Calculated properties

crystal; system; method; distance between the hydrogen solute and its closest cobalt neighbor [Å]; distance between the hydrogen solute and its closest silicon neighbor [Å]; q_Bader of the H solute [e]; Voronoi atomic volume of segregated H [Å3]
interstitial H atom at the Σ11 (113)[1-10] symmetric tilt boundary of fluorite-structured CoSi2; most stable site, one solute atom per 0.94 nm²; DFT (r2SCAN); 1.52; 1.78; -0.40; 11.7